Task: estimate the r²SCANh result for Ge7 O40 Sr24 Ti1 (Imm2).
Answer: formation energy per atom -2.8 eV per atom